Compound	Case	Method	Remark	Solution energy (taking up wurtzite ZnO and giving off monoclinic ZrO2) [eV per Zn]
free-standing (001) slab of polar orthorhombic (Pca21) ZrO2 with 6 cation layers	polar direction c, 1×2 lateral cell, positive face capped with 2 OH⁻ and negative face with 2 H⁺, 1 Zn atoms on the Zr sublattice and 1 vacant O site per 53 Å² cell, dopants confined to the outermost cation layer of the positive-polarity face	r2SCAN+rVV10	not checked against measurements; the doped film is only metastable	0.483